{"compound": "InGaZnO4 (amorphous, low density, 4.75 g/cm³)", "system": "In atom (with a share of the trapped electrons; neighbours O at 2.12, 2.14 and 2.19 Å; nearest metal Zn at 2.57 Å; 3.12 Å from the defect) at interstitial H (charge -1; as a hydroxyl; nearest metals Zn at 2.6 Å, In at 2.7 Å, Ga at 2.7 Å, Zn at 2.8 Å and Ga at 2.9 Å)", "method": "LAK ΔSCF on r2SCAN geometries", "remark": "not checked against measurements; a learned potential made the glass; metals trap two of the electrons, and in HSE06 such forms are almost never as stable as charge +1; includes a lasting rearrangement of the glass; without the cell's charged background, about 0.2 eV higher per unit of positive charge", "ΔBE(In 3d) relative to the In mean in the defect-free film [eV]": -0.31}
{"compound": "elementary step Ir(CH2CHCH2)(CO)3* → Ir(CO)3* + CH2CHCH2* on Si-terminated IrSi(011) (b < a < c setting)", "method": "harmonic transition-state theory on rev-vdW-DF2", "remark": "this method missed its lab check on barriers", "log10 of the rate constant of the forward reaction in s⁻¹ at 200 °C": 10.6, "log10 of the rate constant of the forward reaction in s⁻¹ at 300 °C": 11.1, "log10 of the rate constant of the forward reaction in s⁻¹ at 400 °C": 11.5, "300 °C reverse rate constant per site at unit coverages, log10(k/s⁻¹)": 1.6, "reactive sticking coefficient at 300 °C (log10)": 0.0}
{"compound": "F at an interstitial site in amorphous In-Zn oxide (In:Zn = 1:1 at. ratio)", "system": "fluoride site at q = -1, bond lengths F–Zn 2.04 and 2.09 Å, F–In 2.16 Å, E_F at the CBM, relative to ½F2", "method": "HISS", "remark": "a learned potential made the glass; not checked against measurements; one site in one model; includes a lasting rearrangement of the glass", "defect formation energy, q = -1 [eV]": -3.68}
{"compound": "gaseous TiF3(NH3)⁻", "system": "singlet, in loosely held pieces, anion of: amminetrifluorotitanium", "method": "B2GP-PLYP-D3(BJ)//ωB97X-D3(BJ)", "remark": "a ground state's spin is unsure", "electronic energy of the triplet state with respect to the singlet state [eV]": -0.08}
{"compound": "3C-SiC", "space_group": "No. 216", "system": "oxygen-boron pair (OC–BC), global-minimum configuration found for each charge state", "method": "r²SCAN", "remark": "not checked against measurements", "lowest principal value of the force dipole tensor at defect charge q = +1, Fermi level at the top of the valence band (positive when it dilates the crystal) [eV]": 3.3, "second-largest principal value of the elastic dipole tensor P_ij at q = +1 with the Fermi level at the valence band edge (positive sign for expansion) [eV]": 4.1, "largest principal value of the elastic dipole tensor in charge state +1 with the Fermi level at the VBM (positive for lattice expansion) [eV]": 9.4}
{"compound": "wurtzite GaN", "space_group": "No. 186", "system": "manganese at the gallium position (MnGa), spin state with total moment 3 μB for defect charge +1 and 4 μB for defect charge 0", "method": "HSE06", "remark": "such values missed their lab check", "structural relaxation energy of the q = +1 state from the atomic positions of the q = 0 state [eV]": 0.59, "dimensionless Huang–Rhys coupling constant S for the defect relaxing in charge state +1 from its charge 0 geometry": 11, "ħΩ (charge +1, +1/0 configuration coordinate) [meV]": 49, "structural relaxation energy of the q = 0 state from the atomic positions of the q = +1 state [eV]": 0.71, "dimensionless Huang–Rhys coupling constant S for the defect relaxing in charge state 0 from its charge +1 geometry": 13, "ħΩ (charge 0, +1/0 configuration coordinate) [meV]": 51}
{"compound": "Mn replacing Ru at the coincidence heterointerface of RuAl(110) and the N-terminated (111) face of TiN", "system": "on the highest-compression Ru site, 1 solute per 1.64 nm², 13:21 surface-cell ratio, 11.3° in-plane rotation, TiN under 1.7% and -1.2% strain", "method": "r²SCAN", "remark": "not checked against measurements; an idealized interface, with no sites tried inside the TiN", "energy change on moving the solute from a substitutional site in bulk RuAl to the segregation site [eV]": -0.37}
{"compound": "short-circuited Pt/PbTiO3/Pt heterostructure (tetragonal P4mm film, all layers (001)-oriented)", "system": "17 cation planes thick, ending in PbO, fcc Pt strained to fit the film, abrupt single-domain model", "method": "LDA on r2SCAN+rVV10 geometries", "remark": "not checked against measurements", "out-of-plane electric field in the film (negative when opposite to the polarization) [MV/cm]": -1.2}
{"compound": "Si-doped InAs (F-43m, 5.6×10²⁰ cm⁻³, 3.12% of As sites substituted)", "system": "ordered neutral dopants, r2SCAN+rVV10 lattice parameters of the pristine host, spin-orbit coupling neglected", "method": "r²SCAN", "remark": "the same calculation in HSE06 missed its lab check", "computed energy gap change of the dopant-free host with an equal number of holes in a homogeneous neutralizing background [eV]": 0.010, "optical gap widening in a charged cell of the undoped host with as many holes and a uniform negative background [eV]": 0.405, "hole optical effective mass (undoped host, same hole concentration, jellium background) [mₑ]": 0.476, "ħω_p (unscreened, undoped host with jellium background, equal hole density) [eV]": 1.27}
{"compound": "ZrO2 (polar orthorhombic Pca2₁) doped with Y on 6.25% of the cation sublattice and charge-balanced by vacancies on 1.56% of O sites", "system": "(001)-oriented film at +1% epitaxial strain, biaxial, one Zr30Y2O63 special quasirandom structure, uniform switching through the Pbcm phase, oxygen ions passing through the cation planes", "method": "r2SCAN+rVV10", "remark": "this method missed its lab check; real films switch at far lower fields", "E_c (intrinsic, max. path slope, forward) [MV/cm]": 15.1, "intrinsic coercive field from the maximum slope of the switching path, backward [MV/cm]": 14.1}
{"compound": "a-SiO2 (4.1 OH/nm²)", "system": "reaction [C6H4N3]* + HfCl4 → Cl* + [C6H4N3]HfCl3 at a full inhibitor layer of benzotriazole (bound by benzotriazole + OH* → C6H4N3* + H2O; 2.1 per nm²), less one molecule per cell,, surface cell area 1.45 nm²", "method": "HSE06-D3(BJ)//r2SCAN+rVV10", "remark": "not checked against measurements; one patch of a glass that a learned potential made; the reference layer relaxed to a lower form; the slab has a lower form", "adsorbed-product state energy with respect to the isolated reactants [eV]": -0.27, "ΔE_r for non-interacting reactants going to non-interacting products [eV]": 0.75}
{"compound": "interstitially incorporated Zr in amorphous TiN", "system": "relaxed from the largest voids, site-averaged", "method": "r²SCAN", "remark": "not checked against measurements; a learned potential made the glass; the glass settled further at some sites", "solution energy relative to bulk Zr [eV]": -1.21}
{"compound": "gas-phase dissociation SbCl2(SMe)⁺ → SbCl(SMe)⁺ + Cl", "method": "ωB97M-V//ωB97X-D3(BJ)", "remark": "not checked against measurements", "ΔE_diss(0 K) [eV]": 1.88}
{"compound": "gaseous CoCp(NH3)⁻", "system": "in loosely held pieces, anion of: ammine(cyclopentadienyl)cobalt", "method": "ωB97M-V//ωB97X-D3(BJ)", "remark": "a structure keeps a stray imaginary mode; the ion is at best metastable", "ground-state 2S + 1 value": 4}
{"compound": "diamond cubic Si", "system": "selenium-vacancy complex (VSi–SeSi), charge 0, spin 1, about C3v symmetry, nucleus: Si with 4 Si at 2.36 to 2.37 Å, 3.99 Å from the atom with the most spin, mean of 6 alike", "method": "PBEsol on HSE06 geometries", "remark": "the ground state is unsure; the isotropic part lacks core polarization", "²⁹Si isotropic hyperfine coupling constant [MHz]": -9.67, "anisotropic ²⁹Si hyperfine constant b (A∥ = a + 2b) [MHz]": -1.77}
{"compound": "MgO", "space_group": "Fm-3m", "system": "interstitial N, charge -1, no free-carrier scattering, 1e20 defects/cm³", "method": "PBEsol (partly with r2SCAN force constants) + T-matrix and Boltzmann transport", "remark": "the same calculation in r2SCAN missed its lab check on dopants that give free carriers; the defect's scattering is probably a little low; rough, as an atom is too loosely held to be harmonic", "phononic thermal conductivity k_ph at 200 K [W/(m K)]": 40.5, "phononic thermal conductivity k_ph at 400 K [W/(m K)]": 26.4, "phononic thermal conductivity k_ph at 600 K [W/(m K)]": 18.4}
{"compound": "Si(001)–Si4O5N2 interface", "system": "Si atom (bonded to 2 O at 1.63 to 1.64 Å, 1 N at 1.72 Å and 1 Si at 2.52 Å; 1.4 Å from the defect's centre; 3.7 Å into the amorphous Si4O5N2 from the interface) at an O vacancy (charge 0; 4.8 Å into the amorphous Si4O5N2 from the interface) in a stack", "method": "HSE06", "remark": "one small model of the interface", "ground-state IAO charge of Si [e]": 1.31}
{"compound": "gas-phase reaction GaCl2(StBu) → GaCl2(SH) + Me2C=CH2", "method": "r2SCAN-D4//PBE0-D3(BJ)", "remark": "not checked against measurements", "H_TS − H_reactants at 298 K, single step [kJ mol⁻¹]": 175.2}
{"compound": "IrF dissociation step (IrF(a) → Ir(a) + F(a)) on Ir(211) with an existing boron adlayer of 16.4 atoms/nm²", "system": "supercell area of 1.09 nm²", "method": "optB88-vdW//rev-vdW-DF2", "remark": "this method puts whole depositions too far uphill; the surface itself rearranges; an adsorbed state may be short-lived", "reaction energy at infinite separation of the adsorbed species [eV]": -1.00}
{"compound": "ZrO2", "space_group": "Pca21", "system": "interstitial Cl", "method": "r²SCAN", "remark": "this charge state isn't settled", "net atomic charge of Cl from Bader analysis, defect charge state -3 [e]": -0.70}
{"compound": "palladium (110) surface, bare before adsorption, with 4.7 × 10¹⁴ Cl atoms/cm² adsorbed", "system": "0.86 nm² supercell", "method": "r2SCAN+rVV10", "remark": "from a provisional projection; its electronic state is in doubt; r2SCAN+rVV10's magnetism here may be an artefact", "mean ICOHP for Cl-Pd pairs where the added Cl binds to 2 Pd [eV]": -1.93, "mean Cl-Pd bond order (ICOBI) for added Cl bonded to 2 Pd": 0.29}
{"compound": "amorphous Al2O3 with 7.2 OH per nm²", "system": "full inhibitor layer of (dimethylamino)dimethyl(octyl)silane (bound by SiMe2(nOct)(NMe2) + H* → SiC10H23* + C2H7N), 1.11 nm² cell, 2.7 molecules per nm²", "method": "rev-vdW-DF2//r2SCAN+rVV10", "remark": "r2SCAN+rVV10 missed its lab check on layers' densities and losses; one patch of a glass that a learned potential made; the slab has a lower form", "mean energy of reaction per molecule [eV]": -1.24, "adsorption reaction energy of the weakest-bound molecule in the layer (negative = exothermic) [eV]": -1.14}
{"compound": "CH2NH2* → CHNH2* + H* on Co/Si-terminated CoSi(100)", "method": "RPBE//rev-vdW-DF2", "remark": "not checked against measurements", "reaction energy at infinite separation of the adsorbed species [eV]": 0.38}
{"compound": "amorphous In-Ga-Zn oxide (In:Ga:Zn = 1:4:1)", "system": "Ga atom (neighbours O at 1.83, 1.88 and 1.95 Å; H at 1.57 and 1.98 Å; nearest metal Zn at 3.02 Å; 1.57 Å from the defect) at an O vacancy holding two H (charge 0; as two H on metals; the missing O was bonded to 3 Ga; nearest metals Ga at 1.8 Å, Ga at 2.0 Å, Ga at 2.4 Å, Ga at 2.8 Å and Zn at 3.2 Å)", "method": "r²SCAN", "remark": "not checked against measurements; a learned potential made the glass; with the core hole its sign may differ", "Ga 1s XPS binding energy shift (initial-state approximation) referenced to the mean of all Ga sites in the defect-free film [eV]": 0.13, "initial-state Ga 1s core-level shift (CLS) from the same atom's binding energy in the pristine structure [eV]": -0.11}